First-principles data

formula & symmetry & case & functional & surface energy [J/m2] \\
\hline
Pd12ZrY3 & #123 & (113) surface plane & r²SCAN & 1.68 \\
Nb2LaO6 & #12 & (40-3) surface plane & r²SCAN & 0.79 \\
CsYSe2O6 & #205 & (111) surface plane & r²SCAN & 0.61 \\
NbPd7 & C2/m & (001) surface & r²SCAN & 1.65 \\